Simulation summary

the elementary step HCOOH* → COOH* + H* on O-covered Ru(10$\bar{1}$5) with 8.9 preadsorbed O atoms per nm² (1.35 nm² surface supercell) was studied in harmonic transition-state theory on r2SCAN+rVV10//rev-vdW-DF2 (remark: the same calculation in rev-vdW-DF2 missed its lab check on clean surfaces' barriers; the layer rearranges into a higher form than its reference, and a lower one may exist; the search may have missed a lower arrangement of the layer), where its log10 of the forward rate constant in s⁻¹ (200 °C) equals 1.9, its log10 of the forward rate constant in s⁻¹ (300 °C) equals 3.8, its log10 of the forward rate constant in s⁻¹ (400 °C) equals 5.0 and its log10 of the backward rate constant in s⁻¹ (300 °C, per site at unit coverages) equals 5.8.